Calculated properties

We ran RPBE ΔSCF on r2SCAN+rVV10 geometries on a surface Ru atom (bonded to H, 6 Al and 4 Ru, and to Si of the adsorbate; 0.1 Å above the adsorbate-free surface's top heavy atom; one of 2 alike) beside reacted SiH3Cl (split into SiH (on Ru), 2 × H (on Ru) and Cl (on Al and Ru)) on bare RuAl(110) surface (surface coverage 1.00 nm⁻²) (remark: its lab check passed, but had no case like this; other products may be lower) and found that its Ru 3d5/2 chemical shift referenced to the substrate's own Ru 3d5/2 line is 0.36 eV.